Simulation summary

## Ti5TaC5 (P-1, No. 2)
PBEsol+U results
density of states within about 0.4 eV of the Fermi level: 0.353 states/eV per atom

## Li2ScMnSe4 (P2/m, No. 10), S_{Se} (next to 3 Li, 2 Mn and 1 Sc), 1 of 16 replaced
PBEsol results
density of states within about 0.4 eV of the Fermi level: 0.234 states/eV per atom
spin polarisation near the Fermi level: 75.27 %
net spin moment of the cell: 16 μB
largest spin moment on one atom: 3.791 μB

## ZrPdIn5 (P4/mmm, No. 123), Pt_{Pd}, 1 of 4 replaced
BEEF-vdW results
density of states within about 0.4 eV of the Fermi level: 0.522 states/eV per atom

## Au8Ge (I4/mmm, No. 139), Ge_{Au} (q = 0) (next to 10 Au and 2 Ge), supercell of 27 atoms
HSE06 results
density of states within about 0.4 eV of the Fermi level: 0.270 states/eV per atom

## La2RhNiB2N2 (P-4m2)
HISS results
density of states within about 0.4 eV of the Fermi level: 0.208 states/eV per atom
shear modulus (Hill average): 87.50 GPa
Young's modulus (Hill average): 225.0 GPa
elastic constant C11: 269.1 GPa
elastic constant C12: 113.7 GPa
elastic constant C13: 125.7 GPa

## Ag7AuGe2Sb (Cm, No. 8)
LDA results
density of states within about 0.4 eV of the Fermi level: 0.331 states/eV per atom

## La2Ni2GeAs (P-6m2, No. 187), Al_{Ge}, 1 of 4 replaced
HSE06 results
density of states within about 0.4 eV of the Fermi level: 0.432 states/eV per atom

## NbMo3 (P4/mmm, No. 123)
HSE06 results
density of states within about 0.4 eV of the Fermi level: 0.415 states/eV per atom

## ZrAg5 (P4/mmm, No. 123)
PBEsol results
density of states within about 0.4 eV of the Fermi level: 0.476 states/eV per atom

## Sc3ZrO6 (P21/m, No. 11), V_{O} (q = 0) (site 4 of 6), supercell of 40 atoms
TM results
density of states within about 0.4 eV of the Fermi level: 0.117 states/eV per atom

## Li8NbO6 (R-3, No. 148), S_{O}, dopant: S, 4.17%
r2SCAN results
remark: doubtful: a missing or small moment may come from starting with too little spin, or none
density of states within about 0.4 eV of the Fermi level: 0.351 states/eV per atom

## Ru3Pd2Ni3Ge8 (Pm, No. 6)
r²SCAN+rVV10 results
density of states within about 0.4 eV of the Fermi level: 0.281 states/eV per atom

## CV2 (P-3m1)
r²SCAN+rVV10 results
density of states within about 0.4 eV of the Fermi level: 0.523 states/eV per atom

## YNb2Al4 (I4/mmm, No. 139), Al_{Nb} (q = 0), supercell of 28 atoms
PBEsol results
remark: doubtful: the average over energy may be far from the value at the Fermi level itself, and can even change the other way
density of states within about 0.4 eV of the Fermi level: 0.598 states/eV per atom

## LiUN2 (I41/amd), Y substituting for U, 12.5% Y
optB88-vdW results
density of states within about 0.4 eV of the Fermi level: 0.789 states/eV per atom
spin polarisation near the Fermi level: 53.17 %
net spin moment of the cell: 5 μB
largest spin moment on one atom: 0.952 μB

## ScPd (Pm-3m)
rMS-RPBEl results
density of states within about 0.4 eV of the Fermi level: 0.628 states/eV per atom

## Sr6AgIn (C2/m), neutral In-on-Sr antisite (13-fold site), 32-atom cell
PBEsol results
density of states within about 0.4 eV of the Fermi level: 0.956 states/eV per atom

## YPd5Si (P4/mmm, No. 123), V_{Pd} (q = 0) (11-fold site), supercell of 28 atoms
PBEsol results
density of states within about 0.4 eV of the Fermi level: 0.186 states/eV per atom

## Cu2MnGaSe4 (I-42m, No. 121), Ga_{Cu} (q = 0), supercell of 32 atoms
PBEsol results
density of states within about 0.4 eV of the Fermi level: 0.253 states/eV per atom
spin polarisation near the Fermi level: 72.08 %
net spin moment of the cell: 18 μB
largest spin moment on one atom: 3.961 μB

## Y2BiO2 (I4/mmm, No. 139), Se_{O}, 1 of 10 replaced
v2-sregTM results
density of states within about 0.4 eV of the Fermi level: 0.126 states/eV per atom

## Ti3W3Al2C4 (P3m1, No. 156), V_{C} (q = 0) (site 4 of 4), supercell of 48 atoms
PBEsol results
density of states within about 0.4 eV of the Fermi level: 0.491 states/eV per atom

## MnRu2As (P4/mmm)
PBEsol results
density of states within about 0.4 eV of the Fermi level: 0.615 states/eV per atom
spin polarisation near the Fermi level: 48.24 %
largest spin moment on one atom: 3.265 μB

## Sc8Hf2Zr (P-1, No. 2)
SOGGA11 results
density of states within about 0.4 eV of the Fermi level: 1.584 states/eV per atom

## ZrCoNiSn (F-43m, No. 216), Pd_{Co}, 1 of 8 replaced
r²SCAN+rVV10 results
remark: doubtful: the cells may be in different spin or electronic states, so their differences needn't come from the stated change
density of states within about 0.4 eV of the Fermi level: 0.528 states/eV per atom

## HfTa2Rh3Zn6 (Cmm2, No. 35)
HSE12 results
density of states within about 0.4 eV of the Fermi level: 0.292 states/eV per atom
energy of mixing from TaRhZn2 and HfRhZn2 in the P4mm structure: 12.27 meV/atom

## La2Co2Si (R-3m, No. 166), Mn_{Co}, 1 of 14 replaced
r²SCAN+rVV10 results
density of states within about 0.4 eV of the Fermi level: 0.878 states/eV per atom
spin polarisation near the Fermi level: -10.98 %
net spin moment of the cell: 10.59 μB
largest spin moment on one atom: 3.095 μB

## Ta2MoCo9 (P-3m1, No. 164)
r²SCAN+rVV10 results
density of states within about 0.4 eV of the Fermi level: 0.780 states/eV per atom

## La3N2S (P-3m1), neutral S vacancy, 24-atom cell
HSE06 results
density of states within about 0.4 eV of the Fermi level: 0.304 states/eV per atom

## Ta3WSe8 (Cm, No. 8)
rVV10 results
density of states within about 0.4 eV of the Fermi level: 0.504 states/eV per atom

## Mg2NiAg (Fm-3m), Au substituting for Ag, 1 in 8
LDA (VWN) results
density of states within about 0.4 eV of the Fermi level: 0.421 states/eV per atom

## InAu2Bi (Pmmn, No. 59), Pb_{In}, 1 of 8 replaced
SOGGA results
density of states within about 0.4 eV of the Fermi level: 0.385 states/eV per atom

## ZrTa2Pt2Se10 (P3m1, No. 156), Bi_{Pt} (site 2 of 2), 1 of 6 replaced
rVV10 results
density of states within about 0.4 eV of the Fermi level: 0.399 states/eV per atom